Calculations on Pt2Bi3 (R-3) with r2SCAN yield a shear modulus of 25 GPa and a Young's modulus of 67 GPa.